## pristine W(110), SiH2I2 adsorbed on a full inhibitor layer of butanethiol (bound by BuSH → C4H9S* + ½ H2; 6.1 per nm²), lateral cell area 1.48 nm², under 10 Pa of gas
transition-state theory on r²SCAN+rVV10 results
remark: not checked against measurements; with estimated vibrations
log10 of the fractional coverage of physisorbed or chemisorbed intact molecules in equilibrium with the gas at 400 °C, not counting reactions: -11.6

## TiN (100), bare, tricarbonyl(trimethylenemethane)ruthenium adsorbed on a full inhibitor layer of benzaldehyde (bound by benzaldehyde → benzaldehyde*; 2.2 per nm²), lateral cell area 1.78 nm², under 10 Pa of gas
transition-state theory on optB88-vdW//r²SCAN+rVV10 results
remark: not checked against measurements; with estimated vibrations
log10 of the fractional coverage of physisorbed or chemisorbed intact molecules in equilibrium with the gas at 250 °C, not counting reactions: -9.7